{"formula": "CaZn3Ga2", "sg": "Immm, #71", "xc": "r²SCAN", "mean Bader charge (Ca) [e]": 1.34, "mean Bader charge (Zn) [e]": -0.12, "mean Bader charge (Ga) [e]": -0.49}